First-principles data

## monoclinic BaBi2CoO2(PO4)2 (P2_1/c)
r²SCAN+U results
magnetization: 0.16 T

## CsMnTc2O8 (C2/m)
r²SCAN results
magnetization: 0.21 T
spin polarization at E_F: -100 %

## cubic LaMnO3 (lanthanum manganese oxide) (Pm-3m)
r²SCAN+U results
magnetization: 0.78 T
spin polarization at E_F: 100 %

## tetragonal Hf2FeNi9 (P4/mmm)
r²SCAN results
magnetization: 0.44 T
spin polarization at E_F: -69 %

## tetragonal Mn6CoPt (P4/mmm)
r²SCAN results
magnetization: 0.76 T
spin polarization at E_F: -63 %

## triclinic C16H28N10NiO10 (P-1)
r²SCAN+rVV10 results
magnetization: 0.041 T

## orthorhombic LaY2Al (Amm2)
r²SCAN results
magnetization: 0.026 T
spin polarization at E_F: 0.0 %

## orthorhombic Ni5GeO4(BO3)2 (Pmc2_1)
r²SCAN+U results
magnetization: 0.14 T

## YbSiF7 (P21)
r²SCAN results
magnetization: 0.11 T

## Y3Os2O10 (P-1)
r²SCAN results
magnetization: 0.066 T
spin polarization at E_F: 100 %

## triclinic VP2S6 (P1)
r²SCAN+rVV10 results
magnetization: 0.061 T

## triclinic Ti2VS6 (P-1)
r²SCAN+rVV10 results
magnetization: 0.069 T
spin polarization at E_F: 95 %

## LiCa2PuO6 (P21/c)
r²SCAN+U results
magnetization: 0.093 T

## orthorhombic LaYIn4 (Imm2)
r²SCAN results
magnetization: 0.036 T
spin polarization at E_F: -9 %

## Ba4AgInO (Cmcm)
r²SCAN results
magnetization: 0.010 T
spin polarization at E_F: 27 %

## trigonal NaCaPuBr6 (P-31c)
r²SCAN+U results
magnetization: 0.19 T